Crystal  Space group  Case  Theory  Remark  Result
PdPtNi$_{2}$  P4mm  constrained to the CoPtNi$_{2}$ lattice  rSCAN  -  net magnetic moment μ 0.49 μB/atom
W$_{2}$Mo$_{2}$S$_{3}$Se$_{5}$  P3m1  (0001) plane strained biaxially by +1.5%, remaining dimensions unchanged  PET-OMat-S+D3(BJ) (machine-learned potential)  -  E$_{strain}$ 6.429 meV/atom; average in-plane stress (σ$_{xx}$ + σ$_{yy}$)/2 (tensile > 0) 3.522 GPa
Sr3In3Si2TaO14  P321  -  PBE  -  direction-averaged hole mass m$_{h}$ (harmonic mean) 3.485 m0
GaBP$_{2}$  R3m  -  PBE  -  direction-averaged hole mass m$_{h}$ (harmonic mean) 0.261 m0; polycrystalline shear modulus in the Voigt-Reuss-Hill approximation 78.13 GPa; Young's modulus E in the Hill approximation 187.0 GPa; c$_{11}$ 199.2 GPa; c$_{12}$ 46.47 GPa
Mg$_{3}$S$_{2}$Se  P3m1  -  PBEsol  without LO-TO splitting  highest-frequency Γ mode without LO–TO splitting 371 cm⁻¹
Cr4MnFeB4  P4/m  +0.75% uniaxial strain along [001]  PBEsol  -  average Poisson strain -0.212 %
AsI$_{3}$  -  two-dimensional (2D) nanosheet  PW91  without LO-TO splitting  highest-frequency Γ mode without LO–TO splitting 214 cm⁻¹
HfTa$_{3}$Si$_{4}$  Pmmm  pressure: 10 GPa  PBEsol  -  mean atomic volume 15.0 Å³ per atom
Nb$_{2}$SSe$_{2}$Te  P3m1  -  r2SCAN+D3(BJ)  -  formation energy per atom -0.92 eV atom⁻¹
CoFeNi6  Cmmm  -  MEAM (force field)  -  polycrystalline shear modulus in the Voigt-Reuss-Hill approximation 90.38 GPa; Young's modulus E in the Hill approximation 234.0 GPa
In$_{2}$Al$_{3}$BN$_{6}$  Cm  -  HSE06@PBE  -  calculated bandgap 2.73 eV
Pt$_{4}$SiGe$_{3}$  Pm  -  PBE  -  mean density of states in a window of roughly ±0.2 eV centred on E$_{F}$ 0.458 states/eV per atom
Cs$_{2}$HgBiF$_{6}$  Fm$\bar{3}$m  pressure: 3 GPa  PBEsol  -  mean atomic volume 20.5 Å³ per atom
Ga2NAs  Pmn21  -  PBEsol  -  mean atomic volume 16.2 Å³ per atom
Cd$_{2}$SSe  P3m1  -  HSE06@PBE  -  calculated bandgap 1.45 eV
CdZn$_{3}$O$_{4}$  P4mm  -  PBE+D3(BJ)  -  D$_{calc}$ 6.350 g/cc; average nearest-neighbor distance 2.052 Å; cell length a 3.951 Å; unit cell dimension c 6.240 Å; average distance from the Zn site to its 4 nearest neighbors 2.047 Å
Ta$_{3}$NbSi$_{4}$C$_{8}$  I$\bar{4}$m2  -  PBEsol  -  cell length a 6.405 Å; unit cell dimension c 9.549 Å; D$_{calc}$ 7.157 g/cc; average nearest-neighbor distance 1.961 Å
Fe2Pt3Ni3  Pmm2  +0.8% biaxial strain in the (001) plane  EAM (force field)  -  mean atomic volume 12.3 Å³ per atom
Ge$_{2}$MoCrTe$_{6}$  -  two-dimensional (2D) nanosheet, uniaxial ΔL/L$_{0}$ = +0.5% along the in-plane direction orthogonal to a shortest lattice vector  PBE  -  maximum spin magnetic moment on a single atom 2.926 μ_B; E$_{strain}$ 0.103 meV/atom; in-plane uniaxial stress (+ tensile, − compressive) 0.247 N/m
HfS2  -  sheet, +0.75% uniaxial strain in its plane, at right angles to a shortest lattice vector  PBEsol  -  average nearest-neighbor distance 2.533 Å; thickness between the outermost atoms 2.891 Å; distance from hafnium to the closest atom in its first coordination shell 2.533 Å; largest Hf–ligand distance in the first coordination shell 2.539 Å; in-plane lateral strain -0.134 %
Cs$_{4}$NbPtF$_{12}$  P$\bar{3}$m1  -  PBE  -  formation energy per atom -2.61 eV atom⁻¹
SnTiTe$_{4}$  P$\bar{3}$m1  -  optB88-vdW  -  mean density of states in a window of roughly ±0.2 eV centred on E$_{F}$ 0.536 states/eV per atom
Hg$_{4}$S$_{3}$Te  P3m1  -  PBEsol  -  lowest zone-center optical phonon frequency (negative if imaginary) 14.52 cm⁻¹
Pb$_{2}$ZrTiO$_{6}$  R3m  -  PW91  -  mean atomic volume 13.8 Å³ per atom